Calculations on F on O's site next to Ti on Hf's site in HfO2 (space group Pca21) (charge +2, spin 1/2, on the O site with 3 Hf at a mean 2.10 Å, about C1 symmetry, nucleus: O with 3 Hf at 2.01 to 2.20 Å, 4.98 Å from the atom with the most spin) with r2SCAN on HSE06 geometries (remark: the electron may be partly the host's own; in a test radical the isotropic part was over 25% off the all-electron value) yield an isotropic ¹⁷O hyperfine constant A$_{iso}$ of -4.38 MHz and a ¹⁷O anisotropic hfi parameter (A∥ − a)/2 of -3.82 MHz.

With r2SCAN on HSE06 geometries, we obtain for a substitutional osmium impurity at the zirconium site in monoclinic zirconium dioxide (space group P2$_{1}$/c) (charge -3, spin 1/2, about C1 symmetry, nucleus: O with 1 Os at 1.97 Å and 2 Zr at 2.00 to 2.12 Å, 1.97 Å from the atom with the most spin) (remark: this charge is never the stable one; in a test radical the isotropic part was over 25% off the all-electron value) an isotropic ¹⁷O hyperfine constant A$_{iso}$ of -9.89 MHz and a ¹⁷O anisotropic hfi parameter (A∥ − a)/2 of -10.4 MHz.

With r2SCAN on HSE06 geometries, we obtain for an aluminum–vacancy defect pair (Al$_{\mathrm{Si}}$–V$_{\mathrm{O}}$) in hafnon (hafnium silicate) (charge 0, spin 1/2, about Cs symmetry, nucleus: O with 1 Si at 1.65 Å and 2 Hf at 2.15 to 2.24 Å, 3.85 Å from the atom with the most spin) (remark: in a test radical the isotropic part was over 25% off the all-electron value) an isotropic ¹⁷O hyperfine constant A$_{iso}$ of -16.6 MHz and a ¹⁷O anisotropic hfi parameter (A∥ − a)/2 of -2.43 MHz.

With r2SCAN on HSE06 geometries, we obtain for a fluorine–magnesium defect pair (F$_{\mathrm{O}}$–Mg$_{\mathrm{Al}}$) in α-aluminum oxide (space group R$\bar{3}$c) (charge +1, spin 1/2, about C1 symmetry, nucleus: O with 4 Al at 1.87 to 2.03 Å, 2.49 Å from the atom with the most spin) (remark: HSE06, which gave the structure, may spread the hole too far; in a test radical the isotropic part was over 25% off the all-electron value) an isotropic ¹⁷O hyperfine constant A$_{iso}$ of -22.2 MHz and a ¹⁷O anisotropic hfi parameter (A∥ − a)/2 of -27.1 MHz.

Calculations on a calcium–iron defect pair (Ca$_{\mathrm{Ga}}$–Fe$_{\mathrm{Ga}}$) in beta-gallium(III) oxide (space group C2/m) (charge +1, spin 3/2, on the Ga site with 6 O at a mean 2.00 Å and the Ga site with 6 O at a mean 2.00 Å, about C1 symmetry, nucleus: O with 1 Fe at 1.91 Å and 3 Ga at 1.91 to 2.25 Å, 1.91 Å from the atom with the most spin) with HSE06 (remark: the ground state is unsure) yield an isotropic ¹⁷O hyperfine constant A$_{iso}$ of -1.81 MHz, a ¹⁷O anisotropic hfi parameter (A∥ − a)/2 of 5.74 MHz, a ¹⁷O nuclear quadrupole coupling e²Qq/h of -5.94 MHz, an EFG asymmetry parameter η of 0.61, a spin density integrated over the atom's Voronoi cell of -0.085 electrons and a local p-channel spin population (PAW-sphere projection) of -0.079 electrons.

With HSE06, we obtain for Sc on Hf's site next to interstitial H in HfZrO4 (space group Pc) (polar orthorhombic phase, Hf and Zr in alternate (001) planes, charge -1, spin 1/2, about C1 symmetry, nucleus: O with 2 Hf at 2.11 to 2.27 Å and 2 Zr at 2.14 to 2.23 Å, 2.23 Å from the atom with the most spin) (remark: this charge is never the stable one) an isotropic ¹⁷O hyperfine constant A$_{iso}$ of -11.6 MHz, a ¹⁷O anisotropic hfi parameter (A∥ − a)/2 of -5.89 MHz, a spin density integrated over the atom's Voronoi cell of 0.055 electrons, a s contribution to the site's PAW-sphere spin magnetisation of 0.001 electrons and a local p-channel spin population (PAW-sphere projection) of 0.021 electrons.

Calculations on a substitutional bismuth impurity at the yttrium site in C-type yttria (charge -1, spin 1/2, on the Y site with 6 O at a mean 2.28 Å, about C3 symmetry, nucleus: O with 3 Y at 2.20 to 2.30 Å and 1 Bi at 2.37 Å, 2.37 Å from the atom with the most spin, mean of 3 alike) with r2SCAN on HSE06 geometries (remark: this charge is never the stable one; in a test radical the isotropic part was over 25% off the all-electron value) yield an isotropic ¹⁷O hyperfine constant A$_{iso}$ of -24.9 MHz and a ¹⁷O anisotropic hfi parameter (A∥ − a)/2 of -7.09 MHz.

Calculations on a sodium–vacancy defect pair (Na$_{\mathrm{Mg}}$–V$_{\mathrm{O}}$) in rock-salt magnesium oxide (charge 0, spin 1/2, about C4v symmetry, nucleus: O with 6 Mg at 2.09 to 2.11 Å, 4.66 Å from the atom with the most spin, mean of 4 alike) with HSE06 yield an isotropic ¹⁷O hyperfine constant A$_{iso}$ of -1.26 MHz, a ¹⁷O anisotropic hfi parameter (A∥ − a)/2 of -0.14 MHz, a ¹⁷O nuclear quadrupole coupling e²Qq/h of -0.04 MHz and a spin density integrated over the atom's Voronoi cell of 0.001 electrons.

With r2SCAN on HSE06 geometries, we obtain for a substitutional osmium impurity at the silicon site in quartz (silica) (space group P3$_{2}$21) (charge -1, spin 3/2, about C2 symmetry, nucleus: O with 2 Si at 1.61 to 1.63 Å, 3.47 Å from the atom with the most spin, mean of 2 alike) (remark: in a test radical the isotropic part was over 25% off the all-electron value) an isotropic ¹⁷O hyperfine constant A$_{iso}$ of 0.50 MHz and a ¹⁷O anisotropic hfi parameter (A∥ − a)/2 of -0.21 MHz.

With DD-PBE0 on HSE06 geometries, we obtain for a substitutional iridium impurity at the zinc site in wurtzite zinc oxide (charge +2, spin 1/2, about Cs symmetry, nucleus: O with 1 Ir at 1.94 Å and 3 Zn at 2.01 to 2.10 Å, 1.94 Å from the atom with the most spin, mean of 2 alike) (remark: sensitive to the k-mesh) an isotropic ¹⁷O hyperfine constant A$_{iso}$ of -26.9 MHz, a ¹⁷O anisotropic hfi parameter (A∥ − a)/2 of -20.1 MHz, a ¹⁷O nuclear quadrupole coupling e²Qq/h of -6.50 MHz and a spin density integrated over the atom's Voronoi cell of 0.108 electrons.

With HSE06, we obtain for a fluorine–vacancy defect pair (F$_{\mathrm{O}}$–V$_{\mathrm{O}}$) in rutile germania (space group P4$_{2}$/mnm) (charge 0, spin 1/2, about C2v symmetry, nucleus: O with 3 Ge at 1.85 to 1.87 Å, 1.87 Å from the atom with the most spin, mean of 2 alike) an isotropic ¹⁷O hyperfine constant A$_{iso}$ of -56.5 MHz, a ¹⁷O anisotropic hfi parameter (A∥ − a)/2 of -8.48 MHz, a ¹⁷O nuclear quadrupole coupling e²Qq/h of 7.42 MHz, an EFG asymmetry parameter η of 0.27, a spin density integrated over the atom's Voronoi cell of 0.052 electrons and a s contribution to the site's PAW-sphere spin magnetisation of 0.006 electrons.